{"compound": "RbLaS2", "space_group": "R-3m", "system": "electrons", "method": "HSE06 with spin–orbit coupling", "Seebeck coefficient at 900 K (doping 1e+18 per cm³) [μV/K]": -686, "Seebeck coefficient at 900 K (doping 1e+19 per cm³) [μV/K]": -488, "Seebeck coefficient at 900 K (doping 1e+20 per cm³) [μV/K]": -292, "Seebeck coefficient at 900 K (doping 1e+21 per cm³) [μV/K]": -120}
{"compound": "Mg2TaN3", "space_group": "Cmc21", "system": "hole transport", "method": "r2SCAN with spin–orbit coupling", "Seebeck coefficient at 900 K (doping 1e+18 per cm³) [μV/K]": 829, "Seebeck coefficient at 900 K (doping 1e+19 per cm³) [μV/K]": 631, "Seebeck coefficient at 900 K (doping 1e+20 per cm³) [μV/K]": 433, "Seebeck coefficient at 900 K (doping 1e+21 per cm³) [μV/K]": 238}
{"compound": "BaCaPb", "space_group": "Pnma", "system": "electrons", "method": "r2SCAN with spin–orbit coupling", "remark": "The undoped crystal's own electrons and holes change the coefficient by 10 μV/K or more up to 10¹⁹ per cm³ at 600 K and up to 10²⁰ at 900 K, and the second set's often at heavier doping and lower temperature too. Those values hang on the gap, and on giving electrons and holes the same relaxation time. r2SCAN usually makes a gap too narrow. HSE06 gives these bands a gap of 0.38 eV", "Seebeck coefficient at 900 K (doping 1e+18 per cm³) [μV/K]": -104, "Seebeck coefficient at 900 K (doping 1e+19 per cm³) [μV/K]": -147, "Seebeck coefficient at 900 K (doping 1e+20 per cm³) [μV/K]": -189, "Seebeck coefficient at 900 K (doping 1e+21 per cm³) [μV/K]": -100}
{"compound": "Cu2InGaSe4", "space_group": "I-4", "system": "electrons in the conduction band", "method": "HSE06 with spin–orbit coupling", "Seebeck coefficient at 900 K (doping 1e+18 per cm³) [μV/K]": -357, "Seebeck coefficient at 900 K (doping 1e+19 per cm³) [μV/K]": -177, "Seebeck coefficient at 900 K (doping 1e+20 per cm³) [μV/K]": -63}
{"compound": "CaLa2Ta2N6", "space_group": "I4/mmm", "system": "electrons", "method": "r2SCAN with spin–orbit coupling", "remark": "The undoped crystal's own electrons and holes change the coefficient by 10 μV/K or more up to 10¹⁹ per cm³ at 600 K and up to 10¹⁹ at 900 K, and the second set's often at heavier doping and lower temperature too. Those values hang on the gap, and on giving electrons and holes the same relaxation time. r2SCAN usually makes a gap too narrow. HSE06 gives these bands a gap of 0.78 eV", "Seebeck coefficient at 900 K (doping 1e+18 per cm³) [μV/K]": -149, "Seebeck coefficient at 900 K (doping 1e+19 per cm³) [μV/K]": -189, "Seebeck coefficient at 900 K (doping 1e+20 per cm³) [μV/K]": -191, "Seebeck coefficient at 900 K (doping 1e+21 per cm³) [μV/K]": -73}
{"compound": "tetragonal LaVO4", "space_group": "I41/amd", "system": "holes", "method": "r2SCAN with spin–orbit coupling", "Seebeck coefficient at 900 K (doping 1e+18 per cm³) [μV/K]": 867, "Seebeck coefficient at 900 K (doping 1e+19 per cm³) [μV/K]": 669, "Seebeck coefficient at 900 K (doping 1e+20 per cm³) [μV/K]": 470, "Seebeck coefficient at 900 K (doping 1e+21 per cm³) [μV/K]": 273}
{"compound": "Sr3Al2N4", "space_group": "Pnna", "system": "hole transport", "method": "r2SCAN with spin–orbit coupling", "Seebeck coefficient at 900 K (doping 1e+18 per cm³) [μV/K]": 776, "Seebeck coefficient at 900 K (doping 1e+19 per cm³) [μV/K]": 578, "Seebeck coefficient at 900 K (doping 1e+20 per cm³) [μV/K]": 379, "Seebeck coefficient at 900 K (doping 1e+21 per cm³) [μV/K]": 175}
{"compound": "Mg2ZnP2", "space_group": "P3m1", "system": "hole transport", "method": "HSE06 with spin–orbit coupling", "Seebeck coefficient at 900 K (doping 1e+18 per cm³) [μV/K]": 658, "Seebeck coefficient at 900 K (doping 1e+19 per cm³) [μV/K]": 461, "Seebeck coefficient at 900 K (doping 1e+20 per cm³) [μV/K]": 275, "Seebeck coefficient at 900 K (doping 1e+21 per cm³) [μV/K]": 130}